DFT results

compound; symmetry; method; remark; ΔEf [eV atom⁻¹]
PbBaZr2O6; P4/mmm; DFT-PBEsol; -; -3.0
In6As5Sb; Cm; WC; -; -0.2
ZrPdAuIn; P4mm; SCAN; doubtful: it includes the strain energy of another functional's geometry; -0.6
NiRuSi2; P21; optB88-vdW; doubtful: it includes the strain energy of another functional's geometry; -0.4
In4PSb3; P3m1; DFT-PBEsol; -; -0.1
AlIn2N2As; Imm2; DFT (LDA); -; -0.4
NiPtRuFe3; P3m1; DFT (LDA); not the ground state; 0.1
GaIn2As2Sb; P3m1; DFT-PBEsol; -; -0.1
InAgNi; P3m1; DFT-PBE; doubtful: it includes the strain energy of another functional's geometry; 0.0
Zn3Sn2O5; Imm2; DFT-r2SCAN; -; -1.5
Al2In3P2As3; R3m; DFT-r2SCAN; -; -0.5
Sn2BiTaO6; R-3; SevenNet-0 (machine-learned potential); -; -1.7
Zn3Ni2Rh7C3; Pmma; DFT-PBE; -; 0.1
Sn2Cu3Au3; Amm2; DFT-r2SCAN; -; 0.0
Hg7MgO8; P3m1; SevenNet-0 (machine-learned potential); -; -0.5
W2S3Se; P2/m; PBE+rVV10L; doubtful: it includes the strain energy of another functional's geometry; -0.8